DFT results

r2SCAN gives an isolated sheet of Mo1 Re1 S4 (under an in-plane biaxial strain of +1.6%) a lowest ω$_{opt}$(Γ) (< 0 if imaginary) of 138.7 1/cm. PET-OMat-S (machine-learned potential) predicts that trigonal Al10 Cr1 Ta1 in No. 149 (remark: without LO-TO splitting) has a highest optical phonon frequency at Γ of 382 1/cm. PET-OMAD-S+D3(BJ) (machine-learned potential) gives rhombohedral In1 O3 Sc1 in No. 161 (under biaxial strain of +0.75% in the (10$\bar{1}$0) plane) a mean atomic volume of 12.0 Å³/atom. PBEsol predicts that orthorhombic Br1 Cl1 Cs1 I1 Pb1 in No. 47 has a maximum first-shell bond length around chlorine of 2.802 angstrom.